With PBE, we obtain for a neutral vacancy on the S sublattice (V_S) (5-fold site) in covellite CuS [P6₃/mmc] (cell size N_atoms = 36) an average outward movement of the atoms coordinating the defect site of -0.454 angstrom and a maximum host-atom displacement Δr_max of 0.596 angstrom.

With PBE, we obtain for a neutral vacancy on the Pt sublattice (V_Pt) in PtTe [R3̄m] (biaxially strained by -1% in the (0001) plane, cell of 28 atoms) an average outward movement of the atoms coordinating the defect site of -0.442 angstrom and a maximum host-atom displacement Δr_max of 0.470 angstrom.

Calculations on a neutral vacancy on the La sublattice (V_La) in La₂SbBi [R3̄m] (cell size N_atoms = 28) with PBEsol yield an average outward movement of the atoms coordinating the defect site of -0.003 angstrom and a maximum host-atom displacement Δr_max of 0.048 angstrom.

Calculations on a neutral vacancy on the Al sublattice (V_Al) (site 6 of 6) in Al₃PAs₂ [P3m1] (cell size N_atoms = 36) with PBE yield an average outward movement of the atoms coordinating the defect site of -0.162 angstrom and a maximum host-atom displacement Δr_max of 0.225 angstrom.